DFT results

Compound  Space group  Case  Functional  Remark  Result
orthorhombic FeB4(010) slab  -  10.5 Å film  DFT (PBEsol)  -  surface energy 3.86 J m-2
LaFeSi2(11-20) slab  R-3m  7.8 Å film  DFT (PBEsol)  doubtful  electron work function 3.68 eV
Pb2TaRuO6(11-20) slab  R-3  8.5 Å film  DFT (PBEsol)  -  surface energy 1.23 J m-2
Ga3P2As  P3m1  germanium incorporated on the gallium sublattice (site 4 of 6), 1 in 18  DFT-LDA  doubtful  total magnetic moment per cell 0.215 Bohr magnetons; largest single-site spin moment (m_max) 0.024 Bohr magnetons